First-principles data

N at a subsurface interstitial site of Cu(111), N coverage 5.9 atoms/nm² (3 per cell), most weakly bound atom at its most stable subsurface site within 2.15 Å of the surface, the rest staying adsorbed by rev-vdW-DF2 (remark: this method missed its lab check on pure metals; this atom moved to a lower site on the surface, so it may no longer be the most weakly bound; metastable, as a structure with a displaced host atom lies lower; reference state: metastable, as a structure with two adatoms bonded lies lower) => energy relative to N on the surface 0.41 eV
subsurface interstitial N under the Si/Ti-terminated TiSi(210) surface, axes b < c < a, the most weakly bound atom of an adsorbed layer of 5.1 N atoms/nm² (5 per cell), with the others left on the surface, most stable site up to 2.15 Å deep by BEEF-vdW on rescaled rev-vdW-DF2 geometries (remark: the same calculation in rev-vdW-DF2 missed its lab check on pure metals) => energy relative to N on the surface 0.44 eV
subsurface nitrogen occupying an interstitial position in Sc-terminated ScSi(010), lattice axes ordered c < a < b, 1.7 N/nm², most favourable site in the 2.15–4.3 Å subsurface region by BEEF-vdW on rescaled rev-vdW-DF2 geometries (remark: the same calculation in rev-vdW-DF2 missed its lab check on pure metals; run without spin, though it may be magnetic; reference state: run without spin, though it may be magnetic) => energy relative to N on the surface -0.07 eV